DFT results

crystal  space group  case  theory  remark  result
(111) face of bare silver  -  ordered monolayer of the phosphonic acid C18H39O3P (R-PO(OH)2 → RPO3H* + ½ H2, R = octadecyl), surface density 3.47 molecules per nm², 1 in each cell  rev-vdW-DF2  this kind of calculation missed its lab check; such changes were mostly too negative  change in work function on coating -0.60 eV
Cu(111) with adsorbed cyclo-CH2CHCHCH2CHCHCHCH  -  -  optB88-vdW//rev-vdW-DF2  the same calculation in rev-vdW-DF2 missed its lab check on binding energies  harmonic free energy of adsorption at 10 Pa (200 °C) 0.55 eV; harmonic free energy of adsorption at 10 Pa (300 °C) 0.82 eV; harmonic free energy of adsorption at 10 Pa (400 °C) 1.09 eV
two-atom system of uncharged Cl and Ca in free space  -  collision: head-on, energy: CM frame, electronic state: lowest found  scalar-relativistic Hartree-Fock  not checked against measurements  distance of closest approach (at 1000 eV) 0.4593 Å; distance of closest approach (at 3000 eV) 0.2977 Å
amorphous InGaZnO4  -  H atom (of a hydroxyl; nearest O at 1.021 and 1.58 Å; its O has Ga at 1.88 Å (which has 4 O), Zn at 2.28 Å (5 O), In at 2.31 Å (3 O)) at interstitial H (charge -1; as a hydroxyl; nearest metals Ga at 2.3 Å, Ga at 2.5 Å, Zn at 2.8 Å, In at 2.9 Å and In at 3.0 Å)  LAK on r2SCAN geometries  such values missed their lab check, which had only other elements; a learned potential made the glass; it may ionize in a larger cell; metals trap two of the electrons, and in HSE06 such forms are almost never as stable as charge +1; includes a lasting rearrangement of the glass  quadrupole coupling C_Q of ²H 0.145 MHz; field-gradient asymmetry η 0.04
non-crystalline In-Zn oxide of metal composition In:Zn = 1:5  -  Zn atom (neighbours O at 1.92, 1.92 and 2.04 Å; nearest metal Zn at 2.69 Å; 1.98 Å from the defect) at an O vacancy (charge +1; the missing O was bonded to 1 In and 3 Zn; nearest metals Zn at 2.0 Å, In at 2.0 Å, Zn at 2.3 Å, Zn at 2.4 Å and Zn at 3.6 Å)  LAK on r2SCAN geometries  not checked against measurements; a learned potential made the glass; the isotropic part lacks core polarization; this form is never the stable one in HSE06  isotropic ⁶⁷Zn hyperfine coupling 79.0 MHz; principal ⁶⁷Zn hyperfine value (smallest in size) 69.0 MHz; principal ⁶⁷Zn hyperfine value (middle in size) 73.0 MHz; principal ⁶⁷Zn hyperfine value (largest in size) 94.0 MHz
a-SiO2 (4.1 OH/nm²)  -  Mo(CO)6 adsorbed on a full inhibitor layer of acetic acid (bound by AcOH + OH* → C2H3O2* + H2O; 3.4 per nm²), surface cell area 1.45 nm²  optB88-vdW//r2SCAN+rVV10  not checked against measurements; one patch of a glass that a learned potential made; the slab has a lower form  molecular adsorption energy (negative if bound) -0.85 eV
a single Cu adatom on one layer of pseudomorphic Cu on Mo(110)  -  -  transition-state theory on PBEsol with r2SCAN+rVV10's prefactor  not checked against measurements; it's partly embedded in the top layer; the added element's arrangement is assumed; the prefactor is assumed, and may be tenfold off  rate per path of exchange with a surface atom (25 °C) 2.2e+10 s⁻¹; rate per path of exchange with a surface atom (100 °C) 6.3e+10 s⁻¹; rate per path of exchange with a surface atom (250 °C) 2.2e+11 s⁻¹
gas-phase reaction Hf(MeCp)Me3 → Hf(MeCp)Me2 + Me  -  -  a collision-limit estimate on ωB97M(2)//PBE0-D3(BJ)  not checked against measurements  log10 of an upper bound on the high-pressure rate constant in s⁻¹ (200 °C) -18.1; log10 of an upper bound on the high-pressure rate constant in s⁻¹ (300 °C) -11.8; log10 of an upper bound on the high-pressure rate constant in s⁻¹ (400 °C) -7.3
otherwise clean 2×1 Si0.75Ge0.25(001)  -  reaction Cl* + H* → HCl(g) (recombinative desorption) at the two atoms of one dimer (Si-Cl and Si-H), 2.41 nm² supercell  RPBE//r2SCAN+rVV10  r2SCAN+rVV10 missed its lab check on barriers; a higher saddle may lie on the way; one random arrangement of the alloy; the saddle may be that of another motion; the surface rearranged as it relaxed  activation barrier 2.30 eV; reverse barrier (from an intermediate) 0.72 eV; overall barrier (largest rise from any state to a later one, desorption included) 2.30 eV
Si–C acid hydrolysis by H3O⁺(aq) in SiC or SiCO modeled as a Si(OH)3-CH2SiH3 cluster  -  dissociative mechanism, 3 additional explicit waters, etchant concentration 1 mol/L  DLPNO-CCSD(T)/CBS//B3LYP-D4 plus ωB97M-V/SMD solvation  this method missed its lab check; probably too high, as the hydronium must stay beside the bond  Gibbs energy barrier at 25 °C (largest rise from the reactants or any minimum reached first) 170.7 kJ/mol; log10 of the Eyring rate per bond in s⁻¹ (25 °C, 1 mol/L of etchant) -17.1
Ta on W's site beside O on Se's site in free-standing monolayer 2H-WSe2  -  -  HSE06 hybrid DFT  such values missed their lab check  transition level above valence band (0/-1) 0.60 eV; transition level below conduction band (0/-1) 1.48 eV; transition level relative to the vacuum level (0/-1) -4.88 eV
wurtzite aluminium nitride  P6_3mc  (B_Al + N_i) complex, charge +3, atom: Al with 4 N at 1.83 to 2.31 Å, 3.1 Å from the defect  PBEsol ΔSCF on r2SCAN geometries  such values missed their lab check, which had only other elements  core-level Al 2p binding-energy shift (relative to the perfect crystal) 1.98 eV
LiPdGa2  Fm-3m  structure optimized with r2SCAN  HSE06 + Boltzmann transport with a constant mean free path  the same calculation in r2SCAN missed its lab check  apparent carrier density from the size of the mean Hall coefficient at 295 K 3.69 ×10²² cm⁻³; Hall mobility at 295 K per nm of mean free path 1.46 cm²/(V s)
the reaction cyclo[CH(SiCl3)CHCHCHCH]* → cyclo[CH(SiCl2)CHCHCHCH]* + Cl* on Ni/Si-terminated NiSi(010) (axes b < a < c)  -  -  optB88-vdW//rev-vdW-DF2  not checked against measurements  reaction energy (each species adsorbed separately) -0.92 eV
clean (110) surface of tungsten  -  Ru atom (in C5H5Ru; bonded to 5 C, and to 4 W of the surface) of the adsorbed product of the step RuCp2 → Ru(C5H5)* + C5H5*, surface coverage 0.88 nm⁻²  PBEsol ΔSCF on r2SCAN+rVV10 geometries  its lab check passed, but had no case like this; its calibration, in a metal, may not carry over; the product may have lower forms; less sure for a transition metal in a compound  core-level Ru 3d5/2 binding energy (from the Fermi level, calibrated to one measured line) 279.58 eV
gas-phase dissociation MgCl(SMe) → Mg(SMe) + Cl  -  -  r2SCAN-D4//ωB97X-D3(BJ)  not checked against measurements  bond dissociation energy at 0 K 4.72 eV
PtPb  P63/mmc  -  RPBE + Boltzmann transport  the same calculation in r2SCAN missed its lab check  phonon-limited resistivity at 295 K (along a) 18.0 μΩ cm; phonon-limited resistivity at 295 K (along c) 34.3 μΩ cm; phonon-limited resistivity at 295 K (averaged over directions) 21.4 μΩ cm
gas-phase ion-pair formation e⁻ + InMe(OMe) → InMe⁺ + OCH3⁻ + e⁻  -  -  CCSD(T)//ωB97X-D3(BJ)  not checked against measurements  thermochemical threshold energy at 0 K 7.74 eV
gas-phase reaction CH3C(CH3)NC(CH3)O → CH3C(CH3)N + CH3CO  -  -  a collision-limit estimate on CCSD(T)//PBE0-D3(BJ) with Lindemann falloff  not checked against measurements  log10 of an upper bound on the rate constant in s⁻¹ (300 °C, in 100 Pa of N2) -9.4
SiO2 on Si0.75Ge0.25(001) strained to Si  -  mean line of the regular Si atoms inside the Si0.75Ge0.25 in a stack  r2SCAN ΔSCF on HSE06 geometries  one small model of the interface; the alloy is an ordered stand-in  core-level Si 2p binding energy (from the valence band maximum of Si0.75Ge0.25, calibrated to one measured line) 99.53 eV
interstitial O in amorphous Ga2O3  -  at a site where it rests at charge 0 as a peroxide ion, with O bonded to Ga at 1.97 Å, Ga at 1.98 Å, and O bonded to Ga at 1.94 Å, Ga at 1.95 Å, Fermi level at the conduction band minimum, against ½O2  DD-PBE0  a learned potential made the glass; not checked against measurements, and a related check on crystals missed; one site in one model  formation energy (charge 0) 0.92 eV; formation energy (charge -2) -3.24 eV
F-transfer step from adsorbed CH3F to the Rh(111) surface, CH3F* → CH3* + F*  -  -  RPBE//rev-vdW-DF2  not checked against measurements  reaction energy (each species adsorbed separately) 0.07 eV
clean C54-TiSi2(001) surface  -  reaction AcOH → C2H3O2* + H* (by C-H scission; AcOH = acetic acid), surface cell area 1.57 nm²  optB88-vdW//r2SCAN+rVV10  r2SCAN+rVV10 missed its lab check on barriers; includes a rearrangement of the surface; the slab has a lower form  activation barrier (from the adsorbed state) 1.68 eV
two-atom system of uncharged Ni and Ge in free space  -  collision: head-on, energy: CM frame, electronic state: lowest found  scalar-relativistic r2SCAN  not checked against measurements  distance of closest approach (at 1 eV) 1.622 Å; distance of closest approach (at 3 eV) 1.551 Å; distance of closest approach (at 10 eV) 1.408 Å; distance of closest approach (at 30 eV) 1.219 Å; distance of closest approach (at 100 eV) 0.990 Å; distance of closest approach (at 300 eV) 0.778 Å